Formula; Functional; Thermodynamically stable charge state with the Fermi level at mid-gap [e]
C adatom on free-standing monolayer 2H-WSe₂; rev-vdW-DF2; 0.00